Simulation summary

When the neutral v_As defect (site 7 of 8) in ordered Ga0.75Al0.25As (space group #160) (48-atom cell) is calculated with r²SCAN, the calculated gap between filled and empty levels is 0.000 eV.

When the In_Hg defect (site 3 of 5) in Hg5ZnTe6 (space group #156) (1 in 15) is calculated with HSE, the calculated gap between filled and empty levels is 0.000 eV.

When Sn substituting for Tl in PdTl2F6 (space group Fm-3m) (1 in 8) is calculated with HSE, the calculated gap between filled and empty levels is 2.557 eV, the net spin moment of the cell is 1 μB and the largest spin moment on one atom is 0.644 μB.

We ran HSE on the O_N defect (site 1 of 6) in Sc4InAlN6 (space group #156) (1 in 24) and found that its calculated gap between filled and empty levels is 0.000 eV.

When the neutral v_Ga defect (site 3 of 4) in InGa2P3 (space group #156) (36-atom cell) is calculated with HSE, the calculated gap between filled and empty levels is 0.000 eV.

We ran HSE on a neutral Ge vacancy (site 3 of 3) in SnGe3Si10 (space group Cm) (28-atom cell) and found that its calculated gap between filled and empty levels is 0.000 eV.

We ran HSE on the Sb_S defect in β-HgS (1 in 16) and found that its calculated gap between filled and empty levels is 0.000 eV.

When Hg2SnSiAs4 (space group #82) is calculated with optB88-vdW, the calculated gap between filled and empty levels is 0.000 eV.

We ran HSE on the Be_Si defect in B20 CoSi (space group #198) (25% Be) and found that its calculated gap between filled and empty levels is 0.000 eV, its net spin moment of the cell is 2 μB and its largest spin moment on one atom is 0.721 μB.

When K2LaO6At (space group #225) is calculated with HSE, the calculated gap between filled and empty levels is 2.546 eV.

When the W_Cu defect in stannite-type Cu2ZnSnS4 (1 in 8) is calculated with BLYP, the calculated gap between filled and empty levels is 0.000 eV.

We ran GGA-PBEsol on the Ge_Ga defect (site 3 of 4) in Ga3PSb2 (space group #146) (1 in 24) and found that its calculated gap between filled and empty levels is 0.000 eV.